crystal; space group; system; functional; result
LaScSe2; P4/mmm, #123; -; PET-OMat-S (machine-learned potential); K0 68 GPa
Na2ZrCl6; R-3, #148; -; LDA; calculated minimum direct band gap 3.465 eV
Ca4BiTe2Br; I4/mmm, #139; -; LDA; atomic volume 29.8 Å³ per atom
Bi4SeTe5; R-3m, #166; -1.6% uniaxial strain along [1-100]; HSE06; calculated minimum direct band gap 0.732 eV